First-principles data

r2SCAN gives monoclinic CaP4O11 [P21/c] an elastic constant (C44) of 25.4 GPa, an elastic constant (C55) of 20.6 GPa, an elastic constant (C66) of 26.9 GPa, an elastic constant (C15) of 1.9 GPa, an elastic constant (C25) of 7.4 GPa and an elastic constant (C35) of 14.1 GPa. r2SCAN gives CaTi4N6 [Cmcm] an elastic constant (C44) of 135 GPa, an elastic constant (C55) of 122 GPa and an elastic constant (C66) of 139 GPa. r2SCAN predicts that orthorhombic SrLaAuSi3 [Fmmm] has an elastic constant (C11) of 190 GPa, an elastic constant (C12) of 40.0 GPa, an elastic constant (C13) of 55.9 GPa, an elastic constant (C22) of 120 GPa, an elastic constant (C23) of 39.7 GPa and an elastic constant (C33) of 186 GPa. r²SCAN+rVV10 gives monoclinic technetium dibromide [C2/m] an elastic constant (C11) of 25.1 GPa, an elastic constant (C12) of 17.3 GPa, an elastic constant (C13) of 8.8 GPa, an elastic constant (C22) of 110 GPa, an elastic constant (C23) of 10.1 GPa and an elastic constant (C33) of 25.2 GPa.